{"formula": "rhombohedral AsClSrZn", "sg": "R3̄m, no. 166", "xc": "r2SCAN+rVV10", "avg. Bader charge (Sr) [e]": 1.52, "avg. Bader charge (Zn) [e]": 0.56, "avg. Bader charge (As) [e]": -1.27, "avg. Bader charge (Cl) [e]": -0.82}
{"formula": "orthorhombic Ca₂Ge₅Ir₃", "sg": "Ibam, no. 72", "xc": "r²SCAN", "avg. Bader charge (Ca) [e]": 1.42, "avg. Bader charge (Ir) [e]": -1.11, "avg. Bader charge (Ge) [e]": 0.10}
{"formula": "monoclinic HfNbO₄", "sg": "P2₁/c, no. 14", "xc": "r²SCAN", "avg. Bader charge (Hf) [e]": 2.74, "avg. Bader charge (Nb) [e]": 2.54, "avg. Bader charge (O) [e]": -1.32}
{"formula": "monoclinic BaF₆H₂Sr", "sg": "C2/c, no. 15", "xc": "r²SCAN", "avg. Bader charge (Ba) [e]": 1.73, "avg. Bader charge (Sr) [e]": 1.75, "avg. Bader charge (H) [e]": 0.73, "avg. Bader charge (F) [e]": -0.83}
{"formula": "orthorhombic Ag₆BaCa₅", "sg": "Cmmm, no. 65", "xc": "r²SCAN", "avg. Bader charge (Ba) [e]": 1.06, "avg. Bader charge (Ca) [e]": 1.34, "avg. Bader charge (Ag) [e]": -1.29}
{"formula": "orthorhombic AtCl₃Nb", "sg": "Immm, no. 71", "xc": "r2SCAN+rVV10", "avg. Bader charge (Nb) [e]": 1.86, "avg. Bader charge (At) [e]": -0.14, "avg. Bader charge (Cl) [e]": -0.57}
{"formula": "orthorhombic Ba₂NiS₅Zr", "sg": "Cmc2₁, no. 36", "xc": "r2SCAN+rVV10", "avg. Bader charge (Ba) [e]": 1.48, "avg. Bader charge (Ni) [e]": 0.75, "avg. Bader charge (Zr) [e]": 2.19, "avg. Bader charge (S) [e]": -1.18}
{"formula": "monoclinic Br₄HRu", "sg": "C2/c, no. 15", "xc": "r2SCAN+rVV10", "avg. Bader charge (Ru) [e]": 0.91, "avg. Bader charge (H) [e]": 0.28, "avg. Bader charge (Br) [e]": -0.30}